Simulation summary

| formula | case | functional | remark | initial-state O 1s binding-energy shift (relative to its element's mean in the defect-free film) [eV] | initial-state O 1s binding-energy shift (relative to the same atom without the defect) [eV] |
|---|---|---|---|---|---|
| non-crystalline InGaZnO$_{4}$ | O atom (of a hydroxyl; neighbours Ga at 1.96 Å (which has 5 O), Zn at 2.07 Å (5 O), In at 2.55 Å (5 O); H at 1.000 Å; 1.0 Å from the defect) at interstitial H (charge -1; as a hydroxyl; nearest metals Ga at 2.6 Å, Zn at 2.6 Å, Zn at 2.8 Å, In at 2.9 Å and In at 3.1 Å) | DFT-r2SCAN | not checked against measurements; a learned potential made the glass; metals trap two of the electrons, and in HSE06 such forms are almost never as stable as charge +1; without the cell's charged background, about 0.2 eV higher per unit of positive charge; with the core hole its sign may differ | 0.06 | -0.23 |